First-principles data

According to rev-vdW-DF2, the reaction MoCp2Cl2* → Mo(cyclo[CCHCHCHCH])CpCl2* + H* on Mo(110) precovered with 1.7 (Cp) per nm² (cell cross-section 1.75 nm^2) (remark: this method missed its lab check on clean surfaces' barriers; the barrier may be too low, as DFT didn't follow the whole path) has a transition-state destabilisation relative to the clean surface, both energies referenced to the gas (positive = less stable) of 0.16 eV.

According to r2SCAN+rVV10, a freestanding ZrO2 membrane with (010) faces and 6 cation layers, derived from the monoclinic P21/c polymorph (H2O coverage of 2 per 27 Å² on each side) (remark: not checked against measurements) has an ECN of cation layer 1 from each surface, averaged over the two sides of 6.9, an ECN of cation layer 2 from each surface, averaged over the two sides of 6.7 and an ECN of cation layer 3 from each surface, averaged over the two sides of 6.7.

At the rev-vdW-DF2 level, subsurface interstitial C under the Sc-terminated ScSi(010) surface (axes c < a < b, 1.7 C atoms/nm², most stable site 2.15 to 4.3 Å deep) (remark: run without spin, though it may be magnetic) shows a maximum displacement of the host atoms of 0.22 Å and a lattice distortion energy of the host of 0.53 eV.

According to HSE06 on r2SCAN geometries, an In atom (bonded to 5 O; 3.96 Å from the defect) at an O vacancy with one H 2.3 Å away (charge -1; as H on metal; the missing O was bonded to 1 In and 3 Zn; the metals nearest to the vacant site are In at 1.9 Å, Zn at 2.0 Å, Zn at 2.2 Å, Zn at 2.2 Å and In at 3.0 Å) in a-InZnO (In:Zn = 1:1) (remark: such values missed their lab check, which had only other elements; a learned potential made the glass; it may ionize in a larger cell; metals trap two of the electrons, and in HSE06 such forms are almost never as stable as charge +1) has a ¹¹⁵In nuclear quadrupole coupling constant (C_Q) of -170 MHz.

At the r2SCAN on HSE06 geometries level, an Y–F defect pair (Y_Zr–F_O) in HZO (Pc, #7) (polar orthorhombic phase, Hf and Zr in alternate (001) planes, charge +1, spin 1/2, on the O site with 1 Hf and 2 Zr at a mean 2.11 Å, about C1 symmetry, nucleus: O with 2 Hf at 2.05 to 2.29 Å and 1 Zr at 2.17 Å, 2.39 Å from the atom with the most spin) (remark: a lower, rearranged state exists) shows an oxygen-17 quadrupole coupling constant (QCC) of -4.24 MHz and an atomic spin population (Voronoi partitioning) of 0.273 electrons.

According to DD-PBE0 on HSE06 geometries, a F–Mn defect pair (F_i–Mn_Ga) in wurtzite gallium nitride (charge +1, spin 1, about Cs symmetry, nucleus: Mn with 1 F at 1.85 Å and 4 N at 1.87 to 1.91 Å, part of the defect and with the most spin) (remark: transition-metal guests' couplings missed their lab check; may be spin-contaminated; the orbital term is left out, and may be large) has an A_iso(⁵⁵Mn) of -84.2 MHz and a dipolar part T of the ⁵⁵Mn hyperfine interaction (A∥ = a_iso + 2T) of 7.53 MHz.

At the r2SCAN ΔSCF on r2SCAN+rVV10 geometries level, an N atom (bonded to 2 H and C, and to La of the surface; donating 2 H bonds to O) of intact adsorbed aniline on adsorbate-free hexagonal La2O3(0001) (surface coverage 0.83 nm⁻²) (remark: its lab check passed, but had no case like this; a little less sure, as it converged slowly) shows a BE(N 1s) relative to E_vac of the surface prior to adsorption (single-line experimental calibration) of 404.10 eV.

At the binary-encounter-Bethe (BEB) theory on G0W0 levels//ωB97X-D3(BJ) level, gaseous BMe2(NMe3) (name: dimethyl(trimethylamine)boron) (remark: not checked against measurements) shows an electron-impact TICS at 50 eV of 20.6 Å², an electron-impact TICS at 70 eV of 21.4 Å², an electron-impact TICS at 100 eV of 20.5 Å², an electron-impact TICS at 200 eV of 16.0 Å², an electron-impact TICS at 500 eV of 9.20 Å² and an electron-impact TICS at 1000 eV of 5.54 Å².

At the r2SCAN+rVV10 level, wurtzite AlN with Be on 12.5% of the cation sites and Zr on 12.5% of the cation sites (stress-free, one quasi-random Al36Be6Zr6N48 cell) shows a ū (cell-averaged internal parameter) of 0.3907.

At the rev-vdW-DF2 level, a single Pd_Si defect 3.1 Å beneath the Si-terminated PtSi(011) surface (b < a < c setting) (remark: this method missed its lab check on pure metals) shows a substitutional energy of Pd at the Si site (μ_Pd and μ_Si from the pure solids) of 1.11 eV and a segregation energy E_seg with respect to the same type of site at a depth of 5.1 Å (negative if this site is favoured) of 0.17 eV.

At the DFT-r2SCAN level, an O atom (neighbours In at 2.11 Å (which has 6 O), In at 2.14 Å (5 O), In at 2.15 Å (6 O), In at 2.25 Å (6 O)) in amorphous In2O3 (defect-free, quenched sample 6) (remark: not checked against measurements; a learned potential made the glass) shows an initial-state oxygen 1s core-electron binding energy minus its mean value in the film without defects of 0.40 eV.

At the rev-vdW-DF2//r2SCAN+rVV10 level, the etch step *NH2 + *NH → *N + NH3(g) (NH3 forming from NH2 and a neighbouring NH; once the site has reacted with 3 HCl) on TiN (100) surface, no adsorbates (1.16 nm^2 surface supercell) (remark: not checked against measurements; a higher saddle may lie on the way; the initial surface may have a lower form; the reference surface relaxed to a lower form; the saddle covers only a later part of the step) shows an activation energy Ea of 0.33 eV.